Simulation summary

With DFT (r2SCAN), we obtain for an Ag-for-Si substitution (Ag_Si) in beta-Si3N4 a distance between Ag and its nearest neighbor N in the +1 charge state of 1.95 Å, an off-center distance of the Ag dopant, charge state +1 of 0.37 Å, a distance between Ag and its nearest neighbor N in the -2 charge state of 2.05 Å, an off-center distance of the Ag dopant, charge state -2 of 0.10 Å, a distance between Ag and its nearest neighbor N in the -3 charge state of 2.07 Å and an off-center distance of the Ag dopant, charge state -3 of 0.34 Å.